| crystal | space group | case | method | result |
|---|---|---|---|---|
| orthorhombic bismuth oxyiodate | Pca21 | (010)-oriented surface | r2SCAN+rVV10 | ionization potential 6.1 eV |
| TlBa2NbO6 | I4/m | - | G0W0 from r2SCAN | G0W0 Fermi surface complexity factor for electrons 1.9; smallest principal electron effective mass (G₀W₀) 0.34 m0; G0W0 electron effective mass along the heaviest direction 0.36 m0; assured G₀W₀ conduction-band complexity factor 1.9; assured electron DOS mass mde from one-shot GW 0.53 m0 |